Simulation summary

La2Au4GaSn3 (No. 115); r2SCAN meta-GGA; electronic density of states N(E_F) with SO coupling: 0.36 per eV per atom
Rb2AlU3O12 (No. 166); r2SCAN meta-GGA; electronic density of states N(E_F) with SO coupling: 0.38 per eV per atom
Nb6Sn5 (No. 71); r2SCAN meta-GGA; electronic density of states N(E_F) with SO coupling: 0.50 per eV per atom
NpCoGe2 (No. 63); r2SCAN meta-GGA; electronic density of states N(E_F) with SO coupling: 0.61 per eV per atom